Computed values

Compound & System & Functional & Remark & Shortest adsorbate–surface Cl–Nb distance [Å] \\
\hline
AlMe2Cl adsorbed on the bare Nb(110) surface & molecular adsorption, coverage 0.81 nm⁻² & vdW-DF2 & at best metastable, as a reacted form is lower in r2SCAN+rVV10 & 2.58 \\